Computed values

Q: What does a mean-field microkinetic model on r²SCAN+rVV10//rev-vdW-DF2 (worse than guessing on published processes) give for the MoF6/HCOOH thermal ALD process for Mo on Mo(111) (doses: 10 Pa for 2 s then 100 Pa for 10 s, with 5 s purges) (remark: this model missed its lab check; saturation is unsure, as dense layers rebuild the surface; no growth of Mo, with solid MoO2 favoured; that may be false, as this functional puts deposition too far uphill)?
A: The net growth per cycle of molybdenum at a deposition temperature of 100 °C is 0.00 atoms/nm².